Simulation summary

We ran binary-encounter-Bethe (BEB) theory on Hartree-Fock orbitals with an ωB97M-V threshold on gaseous ScF (name: scandium monofluoride) (remark: not checked against measurements; its ionization threshold is unsure; Hartree-Fock's electronic state may differ from DFT's; spin-contaminated) and found that its electron-impact ionization rate coefficient (Maxwellian electrons, kT = 2 eV) is 1.4e-15 m³/s, its electron-impact ionization rate coefficient (Maxwellian electrons, kT = 3 eV) is 5.6e-15 m³/s, its electron-impact ionization rate coefficient (Maxwellian electrons, kT = 5 eV) is 1.9e-14 m³/s and its electron-impact ionization rate coefficient (Maxwellian electrons, kT = 10 eV) is 5.8e-14 m³/s.

When the Al<sub>3</sub>Ti(110) slab with one W atom substituted at the Ti site 4.0 Å below its Al-terminated surface is calculated with RPBE on rescaled rev-vdW-DF2 geometries (remark: the same calculation in rev-vdW-DF2 missed its lab check on pure metals), the substitution energy (W taken from solid W, Ti returned to solid Ti) is 0.68 eV.

When ZrO<sub>2</sub>, tetragonal, S.G. P42/nmc, cation sites 3.12% La and 3.12% Ta (no applied stress, one SQS realization with cell contents Zr<sub>30</sub>LaTaO<sub>64</sub>) is calculated with LDA (remark: not checked against measurements), the shortest edge of the pseudocubic cell is 5.044 Å, the middle edge of the pseudocubic cell is 5.053 Å and the longest edge of the pseudocubic cell is 5.127 Å.

When ZrO<sub>2</sub> (polar orthorhombic Pca2₁) doped with Gd on 6.25% of the cation sublattice and charge-balanced by vacancies on 1.56% of O sites (ε = -2% (biaxial), (111) film, Zr<sub>30</sub>Gd<sub>2</sub>O<sub>63</sub> SQS supercell, uniform P reversal, spacer and polar layers trading places) is calculated with PBEsol (remark: not checked against measurements; the polar phase is strongly distorted), the switching barrier is 26.0 meV per formula unit, the energy of the reversed state relative to the start, with the dopants left in place is 16.2 meV per formula unit and the spontaneous polarization (half the charge switched along c) is 44.1 μC/cm².

When an O atom (neighbours Zn at 1.98 Å (which has 4 O), Zn at 2.02 Å (4 O), In at 2.18 Å (6 O), In at 2.23 Å (6 O); 3.78 Å from the defect) at an O vacancy holding one H (charge +1; as H on metal; the missing O was bonded to 4 Zn; nearest metals Zn at 1.9 Å, Zn at 2.0 Å, Zn at 2.0 Å, Zn at 2.8 Å and Zn at 3.1 Å) in a-In-Zn-O (cation ratio In:Zn = 1:5) is calculated with LAK on r2SCAN geometries (remark: such values missed their lab check; a learned potential made the glass), the quadrupole coupling C_Q of ¹⁷O is -2.90 MHz and the field-gradient asymmetry η is 0.29.

We ran transition-state theory with Eckart tunneling on ωB97M-V//ωB97X-D3(BJ) on the gas-phase reaction MoOF4 + Si(OH)(OSiH3)3 → MoO(OSi(OSiH3)3)F3 + HF (second reactant: a molecular model of a lone silanol; surface modeled: silica) (remark: not checked against measurements) and found that its log10 of the reaction probability per collision (100 °C, high-pressure limit) is -8.3, its log10 of the reaction probability per collision (200 °C, high-pressure limit) is -8.1, its log10 of the reaction probability per collision (300 °C, high-pressure limit) is -7.9 and its log10 of the reaction probability per collision (400 °C, high-pressure limit) is -7.8.

We ran binary-encounter-Bethe (BEB) theory on Hartree-Fock orbitals with an ωB97M-V threshold on gaseous CI4 (name: tetraiodomethane) (remark: not checked against measurements) and found that its total electron-impact ionization cross section at 70 eV is 22.2 Å², its total electron-impact ionization cross section at 100 eV is 20.3 Å², its total electron-impact ionization cross section at 200 eV is 14.7 Å², its total electron-impact ionization cross section at 500 eV is 8.04 Å² and its total electron-impact ionization cross section at 1000 eV is 4.74 Å².

When the oxygen–technetium neutral-atom pair in isolation (lowest electronic state found, relative to the separated-atom limit) is calculated with scalar-relativistic Hartree-Fock (remark: not checked against measurements), the interaction energy (0.45 Å apart) is 943.1 eV, the interaction energy (0.5 Å apart) is 701.4 eV, the interaction energy (0.6 Å apart) is 390.2 eV, the interaction energy (0.7 Å apart) is 212.9 eV, the interaction energy (0.8 Å apart) is 116.9 eV and the interaction energy (0.9 Å apart) is 65.12 eV.

When the F-loss channel forming SbFBr⁻ in DEA to gaseous SbF<sub>2</sub>Br is calculated with ωB97M-V//ωB97X-D3(BJ) (remark: not checked against measurements; a ground state's spin is unsure), the thermochemical threshold energy at 0 K is 2.99 eV.

We ran scalar-relativistic r2SCAN on the neon–ruthenium neutral-atom pair in isolation (energetically most favorable electronic state identified) and found that its energy of the next electron configuration found above the lowest (2.2 Å apart) is 0.14 eV, its energy of the next electron configuration found above the lowest (2.4 Å apart) is 0.10 eV, its energy of the next electron configuration found above the lowest (2.6 Å apart) is 0.07 eV, its energy of the next electron configuration found above the lowest (2.8 Å apart) is 0.04 eV and its energy of the next electron configuration found above the lowest (3 Å apart) is 0.03 eV.

We ran LAK on r2SCAN geometries on an O atom (bonded to 2 In and 2 Zn; 2.85 Å from the defect) (the lower in coupling of 2 such) at an O vacancy holding two H (charge 0; as two H on metals; the missing O was bonded to 4 In; nearest metals In at 2.3 Å, In at 2.6 Å, In at 2.6 Å, In at 2.8 Å and Zn at 3.0 Å) in amorphous In-Zn oxide (In:Zn = 1:2) (remark: such values missed their lab check; a learned potential made the glass) and found that its quadrupole coupling C_Q of ¹⁷O is 2.02 MHz.

When HfCp(NMe2)3 adsorbed on a free monolayer of h-BN (coverage 0.74 per nm², intact) is calculated with HSE06-D3//r2SCAN+rVV10 (remark: not checked against measurements), the adsorption energy (negative if bound) is -0.73 eV.

We ran ωB97M(2)//PBE0-D3(BJ) on the gas-phase reaction SiHCl3 + H2O → SiHCl2(OH) + HCl (remark: not checked against measurements; the barrier from the reactants' complex may be much higher) and found that its activation enthalpy at 298 K (one step, from separated reactants) is 76.5 kJ/mol.

We ran PBEsol on HSE06 geometries on the H–Ga complex (H<sub>i</sub>–Ga<sub>Si</sub>) in α-quartz silica (charge +1, spin 1/2, about C1 symmetry, nucleus: Ga with 4 O at 1.74 to 1.92 Å, part of the defect, 1.91 Å from the atom with the most spin) (remark: HSE06, which gave the structure, may spread the hole too far) and found that its quadrupole coupling eQVzz/h of ⁶⁹Ga is -48.0 MHz and its net spin on the atom (in its Voronoi cell) is -0.004 electrons.

When Be replacing C in 4H-silicon carbide (C k-site, spin moment 2 μB at q = +2, 3 μB at q = +1, not the ground-state structure at q = +2 but a metastable one) is calculated with r2SCAN (remark: it has rearranged away from the named sites; one charge is never the lowest (negative U); one vibration describes it poorly; the carrier moves to other atoms on the way, and a lower barrier may exist; the carrier changes its orbital on the way; such barriers missed their lab check, and real ones can be far lower), the classical capture barrier from the configuration-coordinate curves (electron capture at charge +2) is 2.02 eV and the Marcus capture barrier (electron capture at charge +2) is 0.38 eV.

We ran r2SCAN on V_O filled by one H in amorphous InGaZnO<sub>4</sub> (cooling rate = 270 K/ps) (H attached to both Ga (1.68 Å) and Zn (1.79 Å), 2.38 Å from the closest O, charge state q = -1) (remark: a learned potential made the glass; this method's wavenumbers just missed their lab check) and found that its highest harmonic wavenumber of H is 1544 cm-1 and its Bader charge of H is -0.47 e.